Computed values

When rhombohedral RuCo3Ag in R3m is calculated with MS1, the calculated band gap is 0.00 eV.

We ran DFT (PBEsol) on Y6WS12 in R-3 (-0.8% biaxial strain in the (0001) plane) and found that its volume is 22.1 Å³/atom.